{"compound": "ZnIr₉V₂", "space_group": "P4/mmm", "system": "substitutional Ti on the vanadium site, 1 in 8", "method": "DFT-PBEsol", "density of states within about 0.4 eV of the Fermi level [states/eV per atom]": 0.787}
{"compound": "CuSnBiSe3", "space_group": "P21/m", "method": "DFT-PBEsol", "hole mass (harmonic mean over directions) [m_e]": 0.369, "shear modulus (Hill average) [GPa]": 15.48, "Young's modulus (Hill average) [GPa]": 41.12, "Poisson's ratio (Hill average)": 0.328, "longitudinal speed of sound in a polycrystal [km/s]": 2.935}
{"compound": "AlGa₅N₂As₄", "space_group": "Cm", "method": "r2SCAN+D4", "density of states within about 0.4 eV of the Fermi level [states/eV per atom]": 0.022}
{"compound": "PdCoTi₄", "space_group": "P4/mmm", "method": "DFT-r2SCAN", "volume [Å³/atom]": 15}
{"compound": "LiPoO₂Br(001) surface", "space_group": "P2₁/m", "system": "14.3 Å film", "method": "SG4", "electron affinity [eV]": 3.8}
{"compound": "InAu₂Mg₃Ge₃", "space_group": "Cm", "method": "MACE-MPA-0 (machine-learned potential)", "bulk modulus [GPa]": 57}
{"compound": "WC-type NbN", "space_group": "P-6m2", "system": "substitutional Mo on the Nb site, 12.5% Mo", "method": "DFT-r2SCAN", "density of states within about 0.4 eV of the Fermi level [states/eV per atom]": 0.158}
{"compound": "trilayer nickelate Ni₃La₄O₈", "method": "DFT-HSE06", "density of states within about 0.4 eV of the Fermi level [states/eV per atom]": 0.212}
{"compound": "Ga₂Ta₄C", "space_group": "Pbam", "method": "GAM", "remark": "doubtful: it includes the strain energy of another functional's geometry", "formation energy [eV/atom]": -0.2}
{"compound": "Mo₅Ta₃", "space_group": "I4mm", "method": "DFT (LDA)", "remark": "doubtful: it includes the strain energy of another functional's geometry", "formation energy [eV/atom]": -0.1}
{"compound": "Ga2Al6As5Sb3", "space_group": "Cm", "system": "neutral Sb vacancy (site 1 of 3), 48-atom cell, from the pure elements", "method": "TM", "remark": "doubtful: it includes the strain energy of another functional's geometry", "formation energy [eV]": 2.9}
{"compound": "AlGaIn₆N₈", "space_group": "Cm", "system": "neutral In-site vacancy (site 2 of 6), 32-atom cell", "method": "DFT-PBEsol", "theoretical gap between filled and empty levels [eV]": 0.000}
{"compound": "Pd₄La₂Ge₃As", "space_group": "P4mm", "system": "neutral As-on-Ge antisite (site 3 of 3), 30-atom cell", "method": "v2-sregTM", "density of states within about 0.4 eV of the Fermi level [states/eV per atom]": 0.491}
{"compound": "ZrCuScSe₄", "space_group": "Imma", "system": "neutral Se-site vacancy (next to 1 Cu, 2 Sc and 1 Zr), 28-atom cell, from the pure elements", "method": "GAM", "remark": "doubtful: it includes the strain energy of another functional's geometry", "formation energy [eV]": 2.6}
{"compound": "Cu₂AuPd₂(001) surface", "space_group": "C2/m", "system": "8.6 Å film", "method": "DFT-r2SCAN", "surface energy [J/m2]": 1.7}
{"compound": "NiIr₂Ge₄", "space_group": "C2/m", "method": "DFT-r2SCAN", "lattice constant a [Å]": 11.65, "lattice constant b [Å]": 3.585, "lattice constant c [Å]": 6.158, "density [g/cm³]": 10.50, "mean distance to the nearest neighbour [Å]": 2.389, "β of the conventional cell [°]": 115.5}